DFT results

B3LYP-D4/C-PCM with no outer waters gives the [Ca(HO2)(OH)(H2O)5] species in an aqueous medium (distorted pentagonal bipyramidal, singlet, ligand bound by 1 OH, protonated at coordinated O; ligand, in any protonation state: peroxide) a bond length from Ca to the ligand's OH of 2.558 Å, a bond length R(Ca–OH) of 2.209 angstrom, a r_min(Ca–O_water) of 2.450 angstrom and a longest Ca–OH2 bond length of 2.482 angstrom.